hybrid DFT (HSE06) gives orthorhombic PtRhCu2 [No. 65] a heat of formation of 0.0 eV atom⁻¹.
DFT (r2SCAN) gives Ca3PBr3 [Pm-3m] (on the lattice of Ca3AsBr3) a computed smallest valence-to-conduction band gap at the same k-point of 2.063 eV.
DFT (r2SCAN) predicts that orthorhombic Ba2SrMg [No. 65] has a lattice constant a of 6.263 angstrom, a b of 6.265 angstrom, a lattice parameter c of 10.59 angstrom, a density of 3.090 g/cm³, an average nearest-neighbor distance of 3.926 angstrom and an average distance from Ba to its 13 nearest neighbors of 4.221 angstrom.
DFT (PBEsol) predicts that tetragonal HfAgZnIn [No. 99] has a computed band-gap energy of 0.0 eV.
r2SCAN0 gives monoclinic Cu2ZnSnSe3S [No. 8] a cell volume per atom of 22 A^3/atom.
vdW-DF-cx predicts that cubic NaPbIrH6 [No. 216] has a cell volume per atom of 11 A^3/atom.
DFT-LDA gives hexagonal AuGaSSe [No. 186] a DOS near E_F (about ±0.2 eV) of 0.693 states/eV per atom.
PBEsol+DMFT predicts that rhombohedral Au2RuBr6 [No. 148] (on the lattice of Ag2RuBr6) has a largest paramagnetic-state d-shell local moment at long times of 0.166 Bohr magnetons, a highest instantaneous on-site magnetic moment of the d electrons of 1.260 Bohr magnetons and a quasiparticle mass renormalisation of 1.036.
revTPSS gives hexagonal Y2Ni2Te [No. 187] (+2% biaxial strain in the (0001) plane) a DOS near E_F (about ±0.2 eV) of 1.164 states/eV per atom.
hybrid DFT (HSE06) predicts that tetragonal zirconium monosulfide [No. 129] (-1.6% biaxial strain in the (110) plane) has a DOS near E_F (about ±0.2 eV) of 0.516 states/eV per atom.
DD-RSH-CAM predicts that rhombohedral Sr2SeTe [No. 166] has a computed smallest valence-to-conduction band gap at the same k-point of 3.616 eV.
DFT (PBEsol) predicts that tetragonal BaMn2PAs [No. 107] (remark: without LO-TO splitting) has a highest optical phonon frequency at Γ of 381 cm⁻¹.
DFT (PBEsol) predicts that orthorhombic ZnSiSbAs [No. 24] has a cell volume per atom of 24 A^3/atom.
DFT (PBEsol) gives tetragonal MnFe2Ni [No. 139] (-1% biaxial strain in the (001) plane) (remark: doubtful; without LO-TO splitting) a highest optical phonon frequency at Γ of 289 cm⁻¹.
N12-SX predicts that CsC8 [P6/mmm] has a computed band-gap energy of 0.0 eV. When CsC8 (phase not stated) is measured, the band gap is 0 eV (a metal, no gap).
DFT (PBEsol) predicts that rhombohedral Ca2SbI [No. 166] has a lowest zone-center optical phonon frequency (negative if imaginary) of 51.97 cm⁻¹, an average ε_∞ of 7.254, a mean linear thermal expansivity at room temperature of 23.15 ×10⁻⁶ K⁻¹, a basal-plane linear expansion coefficient α_⊥ at room temperature of 19.74 ×10⁻⁶ K⁻¹, a CTE ∥ c at room temperature of 29.98 ×10⁻⁶ K⁻¹ and an average Grüneisen parameter at room temperature of 1.590.
DFT (PBEsol) predicts that cubic TlKHgTe [No. 216] has a lowest zone-center optical phonon frequency (negative if imaginary) of 38.80 cm⁻¹ and a birefringence (n_e − n_o) of 0.000.
r2SCAN+rVV10 predicts that rhombohedral Ti2GaB6 [No. 166] has a cell volume per atom of 9 A^3/atom.
hybrid DFT (HSE06) gives rhombohedral In3BNSb3 [No. 160] a computed band-gap energy of 0.0 eV.
DFT (r2SCAN) predicts that tetragonal CoAl3 [No. 123] has a cell volume per atom of 14 A^3/atom.
DFT (r2SCAN) gives Y2ZrIr3 [P-3m1] a DOS near E_F (about ±0.2 eV) of 0.593 states/eV per atom, a direction-averaged ω_p of 5.096 eV, a ħω_p,ab of 5.170 eV, a free-carrier plasma energy in the c direction of 4.944 eV, a direction-averaged ρλ of 12.14 10⁻¹⁶ Ω m² and an ab-plane ρ × λ of 11.66 10⁻¹⁶ Ω m².
rVV10 predicts that orthorhombic boron nitride [No. 42] (+4.5% shear strain between [100] and [010]) has a lowest zone-center optical phonon frequency (negative if imaginary) of 749.1 cm⁻¹.
rVV10 predicts that monoclinic methane [No. 15] (at 8 GPa) has a lowest zone-center optical phonon frequency (negative if imaginary) of 150.7 cm⁻¹.
DFT (PBEsol) gives Mg3BeP2N6 [P1] a cell volume per atom of 10 A^3/atom.